We ran r2SCAN+rVV10 on a surface Mo atom (bonded to 10 Mo, and to O of the adsorbate; 0.1 Å above the adsorbate-free surface's top heavy atom; one of 6 alike) beside reacted H2O2 (split into 2 × OH (on Mo)) on adsorbate-free Mo (110) facet (coverage 0.89 per nm²) (remark: other products may be lower) and found that its shortest Mo–Mo bond length is 2.59 Å, its largest bond length d(Mo–Mo) is 3.17 Å and its bond length between surface Mo and adsorbate O is 2.23 Å.